PBEsol gives W$_4$V$_3$N$_7$ (P3m1) a volume of 9.4 Å³ per atom.

PET-OMAD-S (machine-learned potential) predicts that VMoTi$_2$Si$_4$ (Pmmm) has a volume of 13.8 Å³ per atom.

PBE predicts that CuNi (C2/m) has a volume of 11.3 Å³ per atom.

MACE-MPA-0 (machine-learned potential) gives Ni$_2$Co$_2$GeSi$_3$ (Pm) (-1.5% (100) biaxial strain) a volume of 12.0 Å³ per atom.